We ran HSE06 ΔSCF on r2SCAN+rVV10 geometries on a Mo atom (bonded to 4 N, and to 2 O of the surface) of intact adsorbed Mo(NMe2)4 on HfO2 (amorphous, 6.7 surface OH per nm²) (adsorbed at an areal density of 0.84/nm²) (remark: its lab check passed, but had no case like this; one small patch, and a learned potential made the glass; a lower magnetic state wasn't used; its calibration, in a metal, may not carry over; at best metastable, as a reacted form is lower; less sure for a transition metal in a compound) and found that its BE(Mo 3d5/2) relative to E_vac of the surface prior to adsorption (single-line experimental calibration) is 234.04 eV.
When a surface Mo atom (bonded to 10 Mo, and to 2 C of the adsorbate; level with the adsorbate-free surface's top heavy atom; one of 2 alike) beside intact adsorbed MgCp2 on bare Mo(110) (coverage 0.89 per nm²) is calculated with PBEsol ΔSCF on r2SCAN+rVV10 geometries (remark: its lab check passed, but had no case like this; partly dissociated, with a bond stretched by over 18%), the Mo 3d5/2 BE (vs. EF, one-point calibration to experiment) is 227.63 eV and the Mo 3d5/2 core-level shift with respect to the substrate line is -0.27 eV.
When a Mo atom (in F4Mo; bonded to 4 F, and to 2 Ta of the surface) of reacted MoF6 (split into F4Mo (on Ta) and 2 × F (on Ta)) on bare Ta(110) (coverage 0.81 per nm²) is calculated with PBEsol ΔSCF on r2SCAN+rVV10 geometries (remark: its lab check passed, but had no case like this; its calibration, in a metal, may not carry over; other products may be lower; less sure for a transition metal in a compound), the Mo 3d5/2 BE (vs. EF, one-point calibration to experiment) is 228.23 eV.